First-principles data

clean copper (111) surface, ordered monolayer of C6H6O (R-OH → RO* + ½ H2, R = phenyl), Γ = 4.55 molecules nm⁻², 2/cell | r2SCAN+rVV10 on rev-vdW-DF2 geometries (remark: not checked against measurements) | reaction energy per molecule relative to the uncoated surface and gas-phase molecules (negative = favorable): -0.75 eV | surface work function prior to functionalisation: 4.96 eV
W2C (P-31m), Co on W's site, rich limits set by the pure elements or spontaneous vacancies, ignoring other compounds | PBEsol on r2SCAN geometries (remark: not checked against measurements) | solution energy of Co under W-rich conditions, relative to bulk Co: 0.74 eV | solution energy of Co under C-rich conditions, relative to bulk Co: 0.64 eV
sphalerite (ZnS), V_S-mediated Cl_S diffusion, path: the lowest for long-range travel, charge +1 | DFT (PBEsol) (remark: a rival form or path lies close; not checked against measurements) | migration volume ΔV_m = ∂E_m/∂P: 30.7 Å^3 | biaxial strain sensitivity of the activation energy for migration, (001) plane, tension positive, signed minimum over orientations: -146 meV/% | highest slope of migration energy vs. tensile biaxial strain in the (001) plane among hop orientations: -79 meV/% | lower limit over orientations of the slope of hopping barrier versus tensile strain, uniaxial loading along [110]: -125 meV/% | largest (most positive) strain coefficient of the migration energy among orientations, under uniaxial tension along [110]: -24 meV/%
the reaction Ti(NH2)F2* → Ti(NH)F2* + H* on N/Ti-terminated TiN(100) | rev-vdW-DF2 (remark: this method missed its lab check) | activation barrier relative to the adsorbed reactant: 0.90 eV
CoSi2 (No. 225), freestanding 1.84-nm-thick (111)-oriented thin film, 18 atomic layers, Si termination top and bottom, bulk-truncated d_12(Si–Co) = 0.77 Å, ordered N adatoms (8.2 nm⁻²) on the top face only, 300 K, I ∥ [1-21] | RPBE on rescaled r2SCAN geometries (remark: not checked against measurements) | ballistic conductance divided by width (G_b/W): 15.3 G₀/nm | ballistic conductance per unit cross-sectional area: 0.634 ×10¹⁵ S/m² | ballistic conductance per unit area relative to bulk: 0.795 | CRTA conductivity divided by the bulk value at identical τ: 0.620 | ballistic conductance relative to the clean film along the same crystal direction: 0.797
all-amorphous HfO2-on-SiO2 stack, Si atom (bonded to 4 O at 1.60 to 1.64 Å; 7.4 Å from the defect's centre; 1.5 Å into the amorphous SiO2 from the interface) at interstitial H (charge +1; 5.7 Å into the amorphous SiO2 from the interface) in a stack | HSE06 ΔSCF (remark: atoms' shifts narrowly missed their lab check; one small model of the interface; the frozen core made Si's shifts 12% too large in test molecules) | core-level shift (CLS) of Si 2p from its mean binding energy inside the pristine (defect-free) amorphous SiO2: 0.06 eV
clean tungsten (110) surface, ordered monolayer of the alcohol C12H26O (R-OH → RO* + ½ H2, R = dodecyl), Γ = 4.72 molecules nm⁻², 1/cell | rev-vdW-DF2 (remark: this kind of calculation missed its lab check; such tilts were far too large) | tilt angle of the tails relative to the surface normal: 34 °
(111) facet of MgO, hydroxylated to 13.1 bridging OH per nm², Mg atom (in HMgO; bonded to O, and to 3 O of the surface) of the adsorbed product of the step O-Mg(C5H5)* + H2O → O-Mg(OH)* + CpH (earlier: MgCp2 binds at O-H and loses Cp as CpH), surface concentration Γ = 1.09 nm⁻² | HSE06 ΔSCF on r2SCAN+rVV10 geometries (remark: its lab check passed, but had no case like this; its calibration, in a metal, may not carry over; the product may have lower forms) | BE(Mg 2p3/2) relative to E_vac of the surface prior to adsorption (single-line experimental calibration): 52.47 eV
aqueous-phase Si–O hydrolysis of the borosilicate glass model Si(OH)3–OB(OH)2 with H3O⁺ as the acid, 3 added explicit waters, c(etchant) = 1 mol/L, along the associative path | ωB97M-V/C-PCM//B3LYP-D4 (remark: this method missed its lab check; the change with temperature is unreliable; probably too high, as the hydronium must stay beside the bond) | log10 of the pseudo-first-order Eyring rate constant per bond in s⁻¹ at 80 °C and 1 mol/L etchant: -1.2 | log10 of the pseudo-first-order Eyring rate constant per bond in s⁻¹ at 160 °C and 1 mol/L etchant: -0.6
one Ni atom on free-standing graphene with a trivacancy, where it lands, in a periodic sheet of 69 atoms | r2SCAN+rVV10 | work function on the side with the atom: 4.59 eV
gas-phase dissociative ionization e⁻ + GaH(OtBu) → Ga(OtBu) + H⁺ + 2 e⁻ | PBE0-D3(BJ)//ωB97X-D3(BJ) (remark: not checked against measurements) | thermodynamic threshold energy at 0 K: 14.69 eV
Ta(NH3)Br2(ads) → Ta(NH3)Br(ads) + Br(ads) on ε-TaN(10-11) (N termination) | rev-vdW-DF2 (remark: this method missed its lab check) | activation barrier relative to the adsorbed reactant: 0.10 eV
gas-phase dissociative electron attachment e⁻ + SnMe2(NH2)2 → SnMe(NH2)2 + CH3⁻ | PBE0-D3(BJ)//ωB97X-D3(BJ) (remark: not checked against measurements) | thermodynamic threshold energy at 0 K: 2.79 eV
α-quartz SiO2 (P3221), N on O's site next to N on O's site, charge +1, spin 1/2, about C1 symmetry, nucleus: Si with 3 O at 1.59 to 1.62 Å and 1 N at 1.87 Å, 1.87 Å from the atom with the most spin | r2SCAN on HSE06 geometries | spin density integrated over the atom's Voronoi cell: 0.006 electrons
loss of one F atom from adsorbed SiHF3 to the Mo(110) surface, leaving SiHF2* and F* | r2SCAN+rVV10//rev-vdW-DF2 (remark: the same calculation in rev-vdW-DF2 missed its lab check; the path may rise further; it probably has a faster way to split; only an estimate, as no saddle converged) | activation barrier relative to the adsorbed reactant: 0.15 eV | E_TS − E(gas-phase reactant): -0.19 eV
the reaction Al(CH3CH(CH2)CH3)Br* → AlBr* + CH3CH(CH2)CH3* on Al-terminated Al3Ti(110) | harmonic transition-state theory on RPBE//rev-vdW-DF2 | log₁₀ of the forward rate constant k_f (s⁻¹) at 200 °C: 7.1 | log₁₀ of the forward rate constant k_f (s⁻¹) at 300 °C: 8.0 | log₁₀ of the forward rate constant k_f (s⁻¹) at 400 °C: 8.7 | lg(k_rev/s⁻¹) at 300 °C, site-normalised, unit coverages: 11.1